First-principles data

compound, system, method, remark, result
otherwise clean Si(001)-2×1, "reaction SiH2* → SiH* + H* (decomposition of an adsorbed fragment; the group's H moves to a surface Si atom that is bonded to its site) bridging neighbouring atoms of two dimers in one row (Si and Ge), 2.36 nm² cell", r2SCAN+rVV10, "this method missed its lab check on barriers; a state with two lone dangling bonds may have a lower, spin-polarized form", forward activation energy 1.00 eV; reverse activation energy 0.84 eV
Na2Si2O5 in the amorphous state, "reaction Na-O + H2O → Na-OH + H-O of one molecule with one Na-O bond, at a representative 2.23 Å Na–O bond, with the attacked Na coordinated by 5 O, and the leaving O by 1 Si and 3 Na at 97°, 97° and 134° to that bond", PBE0-D3(BJ) on r2SCAN+rVV10 geometries, "barely checked against measurements; a learned potential made the glass; other bonds change too; probably about 0.2 eV too low, to judge by coupled cluster on molecules; the search is unsure in glasses with a metal; includes the molecule's move from another atom, where it may react more easily; the attacked bond doesn't fully break", activation energy Ea from the lowest-energy pre-reaction state at the bond 1.71 eV